Calculated properties

We ran r²SCAN on CaCo2O4 [Fd-3m] and found that its formation enthalpy is -1.82 eV/atom.
We ran PBE+D3 on Hg [P6/mmm] (+1.6% [0001] uniaxial strain) (remark: doubtful) and found that its mean density of states in a window of roughly ±0.2 eV centred on EF is 0.157 states/eV per atom.
When Hf2Zr3TaN6 [P3m1] is calculated with PET-OMAD-S (machine-learned potential), the formation enthalpy is -1.83 eV/atom.
We ran PBE on TaVS5 [Pm] (lattice fixed to that of TaNbS5) and found that its net magnetic moment μ is 0.08 μB/atom.